Simulation summary

We ran r2SCAN on r2SCAN+rVV10 geometries on a substrate-free HfO$_2$ film 5 cation layers thick, cut parallel to the ($\bar{1}$11) plane of the monoclinic P21/c crystal (surface loading of 4 H$_2$O for every 44 Å² of each face) (remark: not checked against measurements) and found that its E$_{rel}$ w.r.t. monoclinic P21/c bulk and H$_2$O(g) at 0 K is -115.5 meV per cation.

When OsLaSi$_3$ in I4mm (DFT-r2SCAN optimised crystal structure) is calculated with HSE06 hybrid DFT, the ballistic conductance per unit area across the (001) plane is 0.512 ×10¹⁵ S/m², the ballistic conductance per unit area across the (100) plane is 0.359 ×10¹⁵ S/m², the ballistic conductance per unit area across the (110) plane is 0.344 ×10¹⁵ S/m², the ballistic conductance per unit area across the (101) plane is 0.391 ×10¹⁵ S/m² and the ballistic conductance per unit area across the (111) plane is 0.364 ×10¹⁵ S/m².

We ran B2GP-PLYP-D3(BJ)//ωB97X-D3(BJ) on gaseous CHCl (name: chloromethylene) (remark: a ground state's spin is unsure) and found that its IP_vert is 9.63 eV, its adiabatic ionization potential is 9.00 eV and its adiabatic electron affinity EA_ad is 1.24 eV.

When the reaction Ru(dmbd)(CO)3 → Ru(dmbd)(CO)2* + CO (neutral ligand's displacement; dmbd = 2,3-dimethylbutadiene) on α-phase Al$_2$O$_3$(0001) surface after hydroxylation, with an areal density of bridging OH of 15.3 nm⁻² (1.37 nm² slab cell) is calculated with rev-vdW-DF2//r2SCAN+rVV10 (remark: not checked against measurements), the E$_{ads}$ before reaction (negative = bound) is -0.53 eV, the energy of the separated products relative to the separated reactants is 0.70 eV, the E$_{rxn}$ at the most stable site found (separated products vs. separated reactants) is 0.62 eV, the product-complex energy relative to the separated reactants (products adsorbed, not yet desorbed) is 0.50 eV and the energy of desorption of the gaseous product is 0.21 eV.

We ran rev-vdW-DF2 on the fragmentation of surface-bound Sc(cyclo[CCHCHCHCH]) into Sc and cyclo[CCHCHCHCH] adsorbates on the (111) face of Al$_3$Sc (Al/Sc-terminated) (remark: the saddle has no imaginary mode on a rigid slab; the program warned about an electronic state; a much lower path may exist; DFT didn't follow the whole path) and found that its Sc-C bond length in the transition state (breaking bond) is 3.63 Å, its Q$_{ads}$^TS (Bader, net) is -0.70 e and its ZPE correction to E$_a$,fwd is -0.01 eV.

When TaN in P$\bar{6}$m2 (WC-type structure, in hydrostatic tension) is calculated with r2SCAN meta-GGA (remark: past the first instability in r2SCAN), the effective elastic constant of the slowest sound wave at a mean linear strain of 12% is -1.1 GPa.

We ran a collision-limit estimate on r2SCAN-D4//PBE0-D3(BJ) on the gas-phase reaction Co(iPr-amd)3 → Co(iPr-amd)2 + iPr-amd (iPr-amd: N,N'-diisopropylacetamidinato) (remark: not checked against measurements; the functionals disagree widely) and found that its maximum possible log10 k∞ at 200 °C, k∞ in s⁻¹ is 4.5, its maximum possible log10 k∞ at 300 °C, k∞ in s⁻¹ is 7.9 and its maximum possible log10 k∞ at 400 °C, k∞ in s⁻¹ is 10.3.

When an In atom (neighbours O at 2.02, 2.07, 2.10, 2.29 and 2.37 Å; nearest metal Zn at 2.78 Å; 2.72 Å from the defect) at an O vacancy holding one H (charge 0; as H on metal; the missing O was bonded to 3 In; nearest metals In at 2.0 Å, In at 2.0 Å, In at 2.7 Å, In at 3.4 Å and In at 3.5 Å) in amorphous In-Zn oxide (In:Zn = 2:1) is calculated with r2SCAN meta-GGA (remark: not checked against measurements; a learned potential made the glass; it may ionize in a larger cell; this method's Ga and In couplings were 30 to 70% too small in two measured radicals; the isotropic part lacks core polarization; this form is never the stable one in HSE06), the a$_{iso}$(¹¹⁵In) is -48.8 MHz, the ¹¹⁵In hyperfine interaction along the principal axis of weakest coupling is -35.9 MHz, the principal value of A(¹¹⁵In) with the second-largest magnitude is -55.0 MHz and the largest-magnitude eigenvalue of the In-115 hyperfine matrix is -55.6 MHz.

When the etch step (*N)2(*NH)SiBr + HF(g) → (*N)2(*NH)SiF + HBr(g) (HF replacing Br) on β-Si$_3$N$_4$(0001) with NH$_2$ and NH coverages of 6.0 and 6.0 nm⁻² (periodic slab with a lateral area of 1.50 nm²) is calculated with r2SCAN+rVV10, the final-state length of the newly formed Si–F bond is 1.61 Å.

We ran r2SCAN meta-GGA on an O atom (bonded to 2 In and 1 Ga at 1.83 to 2.21 Å) in In-Ga-Zn oxide (amorphous, 3:1:2 metal atomic ratio) (pristine, quenched model 4) (remark: such values missed their lab check; a learned potential made the glass) and found that its ¹⁷O quadrupolar coupling constant C_Q is 5.01 MHz and its electric-field-gradient (EFG) asymmetry η is 0.20.

We ran ωB97M-V//PBE0-D3(BJ) on the gas-phase reaction NH3 → NH2 + H (remark: not checked against measurements) and found that its enthalpy of reaction at 298 K is 448.1 kJ mol⁻¹.

When the gas-phase dissociative ionization e⁻ + SnEtCl3 → SnCl3⁺ + C2H5 + 2 e⁻ is calculated with r2SCAN-D4//ωB97X-D3(BJ) (remark: not checked against measurements), the thermodynamic threshold energy at 0 K is 11.23 eV.

We ran r2SCAN+rVV10 on a (10$\bar{1}$0)-cut slab of B4 (wurtzite, P63mc) ZnO with 6 cationic layers and vacuum on both sides (2×1 supercell, 1 × (O adsorbed as peroxide) per 34 Å² cell on each surface) (remark: not checked against measurements) and found that its surface energy per unit area (mean of both faces, relative to the crystal and free O2 at 0 K) is 1.75 J m⁻², its E − E(bulk P63mc wurtzite + free O$_2$) at 0 K is 306.4 meV per cation, its surface peroxide formation energy E$_f$ per extra O atom (bare slab reference, O$_2$ reservoir, negative if favorable) is 0.966 eV, its abs. face-to-face vacuum-level offset is 0.00 eV and its Δ(E$_{vac}$ − E$_{VBM}$) relative to the bare film (bulk VBM, mean of the two faces) is 0.95 eV.

When a substitutional S atom (STe) in trigonal Te in P3$_1$21 (best-case growth conditions for incorporation, μ_S = 0 eV and μ_Te = 0 eV with the elemental standard states as zero) is calculated with r2SCAN+rVV10 with HSE06 band edges (remark: an unsure finite-size correction; not checked against measurements), the defect formation energy at the valence band maximum (q = 0) is 0.23 eV, the defect formation energy at the valence band maximum (q = -2) is 1.92 eV and the defect formation energy E^f for a mid-gap Fermi level is 0.23 eV.

We ran PBEsol + Landauer transport on the asymmetric 27.8° grain boundary (2 -8 7)/(-10 4 1) (Σ13) in fluorite NiSi2 (remark: the same calculation in r2SCAN missed its lab check on pure metals' clean boundaries; may not be converged) and found that its RA product is 3.45 fΩ m², its mean probability of electron backscattering into the (2 $\bar{8}$ 7) grain for incidence from that grain is 67.3 %, its mean probability of electron backscattering into the ($\bar{1}$0 4 1) grain for incidence from that grain is 65.9 % and its conductance per area from the Landauer formula is 0.1929 ×10¹⁵ S/m².

When the reaction O-H* + HfCp(NMe2)3 → O-Hf(C5H5)(NMe2)2* + HNMe2 (HfCp(NMe2)3 = (cyclopentadienyl)tris(dimethylamido)hafnium) at a full inhibitor layer of benzotriazole (bound by benzotriazole + OH* → C6H4N3* + H2O; 2.1 per nm²) on a-SiO$_2$ slab with 4.1 surface OH per nm² (lateral cell area: 1.45 nm²) is calculated with ωB97M-V//r2SCAN+rVV10 (remark: not checked against measurements; one patch of a glass that a learned potential made; the slab has a lower form), the reaction energy from the separated reactants to the adsorbed products is -2.07 eV and the reaction energy between isolated reactants and isolated products is -1.59 eV.